Calculated properties

At the r²SCAN level, the (0001) facet of Li₂Sc₃Pt₃ (P6₃/mcm) shows an E_surf of 1.16 J/m².